Simulation summary

Calculations on an In atom (neighbours O at 2.06, 2.18, 2.20, 2.21, 2.27 and 2.32 Å; nearest metal Ga at 3.08 Å; 6.27 Å from the defect) at an O vacancy holding one H (charge 0; as H on metal; the missing O was bonded to 3 In and 1 Zn; nearest metals Zn at 1.8 Å, In at 2.2 Å, In at 2.4 Å, In at 2.4 Å and Ga at 3.7 Å) in amorphous InGaZnO4 with HSE06 on r2SCAN geometries (remark: not checked against measurements; a learned potential made the glass; it may ionize in a larger cell; this method's Ga and In couplings were 30 to 70% too small in two measured radicals; the isotropic part lacks core polarization; this form is never the stable one in HSE06) yield a ¹¹⁵In isotropic hyperfine coupling constant of 107 MHz, a weakest principal hyperfine coupling to the indium-115 nucleus of 104 MHz, a principal value of A(¹¹⁵In) with the second-largest magnitude of 104 MHz and an A_max(¹¹⁵In) (hyperfine principal value of largest magnitude) of 113 MHz.